Calculated properties

When Mn3PtS6 (C2/m) is calculated with r²SCAN, the theoretical density is 4.89 g/cm3, the energy relative to the most stable decomposition products is 79 meV/atom, the E$_{coh}$ is 4.05 eV per atom and the DOS at the Fermi level is 0.31 per eV per atom.
When ZrO2 (phase not stated) is measured, the density is 6.1 g/cm³ (structural zirconia ceramic) and the cohesive energy is 7.6 eV per atom. We ran r²SCAN on rutile-type zirconium oxide (P4$_2$/mnm) and found that its theoretical density is 5.30 g/cm3 and its E$_{coh}$ is 7.47 eV per atom.
We ran r²SCAN on GaN$_3$Zn$_3$ (Pnma) and found that its theoretical density is 6.33 g/cm3, its energy relative to the most stable decomposition products is 34 meV/atom and its E$_{coh}$ is 3.26 eV per atom.
As measured, SrF2 (Fm-3m) has a cohesive energy of 5.28 eV per atom (heats of formation). As measured, SrF2 (fluorite, Fm-3m) has a density of 4.25 g/cm³ (directly measured, not X-ray density). We ran r²SCAN on strontium difluoride (SrF$_2$) (Pnma) and found that its theoretical density is 4.74 g/cm3, its energy relative to the most stable decomposition products is 27 meV/atom and its E$_{coh}$ is 5.40 eV per atom.